Simulation summary

| compound | functional | remark | activation energy (E_a) relative to the adsorbed reactant state [eV] |
|---|---|---|---|
| CCHCHO(a) → CCHCO(a) + H(a) on the Ru(0001) facet | rev-vdW-DF2 | this method missed its lab check | 0.35 |